DFT results

With PBEsol+DMFT at 600 K, we obtain for MnRh2Se4 [Fd-3m] (double counting: following, kelvin: 600) a magnetic ions' share of the states at the poorer edge of the gap by DMFT, taken as 0 if there is no gap or a wide band sets it of 6 %.
Calculations on Co2Rh4GaAl [R-3m] (double counting: fixed, kelvin: 600) with PBEsol+DMFT at 600 K with a fixed double counting yield a magnetic ions' share of the states at the poorer edge of the gap by DMFT, taken as 0 if there is no gap or a wide band sets it of 0.0 % and a mean lasting moment of the Co atoms by DMFT of 1.9 μB.
With PBEsol+DMFT at 600 K, we obtain for Mn3Pd2F10 [P4_2/mnm] (double counting: following, kelvin: 600) a magnetic ions' share of the states at the poorer edge of the gap by DMFT, taken as 0 if there is no gap or a wide band sets it of 86 %.
With PBEsol+DMFT at 600 K with a fixed double counting, we obtain for GdFeSi [P4/nmm] (double counting: fixed, kelvin: 600) a magnetic ions' share of the states at the poorer edge of the gap by DMFT, taken as 0 if there is no gap or a wide band sets it of 0.0 %.
Calculations on Li2Fe3Ni9Si4P3 [P-6] (double counting: fixed, kelvin: 600) with PBEsol+DMFT at 600 K with a fixed double counting yield a magnetic ions' share of the states at the poorer edge of the gap by DMFT, taken as 0 if there is no gap or a wide band sets it of 0.0 %.
With PBEsol+DMFT at 600 K with a fixed double counting, we obtain for vanadium monoxide [C2/m] (double counting: fixed, kelvin: 600) a magnetic ions' share of the states at the poorer edge of the gap by DMFT, taken as 0 if there is no gap or a wide band sets it of 0.0 %.
With PBEsol+DMFT at 600 K, we obtain for wurtzite manganese(II) oxide (double counting: following, kelvin: 600) a magnetic ions' share of the states at the poorer edge of the gap by DMFT, taken as 0 if there is no gap or a wide band sets it of 0.0 %.
With PBEsol+DMFT at 600 K, we obtain for La2Mn2O3S2 [I4/mmm] (double counting: following, kelvin: 600) a magnetic ions' share of the states at the poorer edge of the gap by DMFT, taken as 0 if there is no gap or a wide band sets it of 34 %.
Calculations on Fe(OH)3·H2O [Pc] (double counting: following, kelvin: 600) with PBEsol+DMFT at 600 K yield a magnetic ions' share of the states at the poorer edge of the gap by DMFT, taken as 0 if there is no gap or a wide band sets it of 45 %.
With PBEsol+DMFT at 600 K, we obtain for cubic BaFeO3 [Pm-3m] (double counting: following, kelvin: 600) a magnetic ions' share of the states at the poorer edge of the gap by DMFT, taken as 0 if there is no gap or a wide band sets it of 0.0 %.
With PBEsol+DMFT at 600 K with U = 5.8 eV, we obtain for MnB2O4 [P2_1] (u: 5.8, double counting: following, kelvin: 600) a magnetic ions' share of the states at the poorer edge of the gap by DMFT, taken as 0 if there is no gap or a wide band sets it of 71 %.
With PBEsol+DMFT at 600 K, we obtain for alpha-Sr2VO4 [I4/mmm] (double counting: following, kelvin: 600) a magnetic ions' share of the states at the poorer edge of the gap by DMFT, taken as 0 if there is no gap or a wide band sets it of 0.0 %.
Calculations on La2Mn2Si2C [C2/m] (double counting: fixed, kelvin: 600) with PBEsol+DMFT at 600 K with a fixed double counting yield a magnetic ions' share of the states at the poorer edge of the gap by DMFT, taken as 0 if there is no gap or a wide band sets it of 0.0 %.
With PBEsol+DMFT at 600 K, we obtain for SrMnGe2O6 [C2/c] (double counting: following, kelvin: 600) a magnetic ions' share of the states at the poorer edge of the gap by DMFT, taken as 0 if there is no gap or a wide band sets it of 0.0 % and a mean lasting moment of the Mn atoms by DMFT of 4.8 μB.
Calculations on Sr2TiVO6 [Fm-3m] (double counting: following, kelvin: 600) with PBEsol+DMFT at 600 K yield a magnetic ions' share of the states at the poorer edge of the gap by DMFT, taken as 0 if there is no gap or a wide band sets it of 0.0 %.
With PBEsol+DMFT at 600 K with a fixed double counting, we obtain for Lu2Co11Zn6 [R-3m] (double counting: fixed, kelvin: 600) a magnetic ions' share of the states at the poorer edge of the gap by DMFT, taken as 0 if there is no gap or a wide band sets it of 0.0 % and a mean lasting moment of the Co atoms by DMFT of 0.6 μB.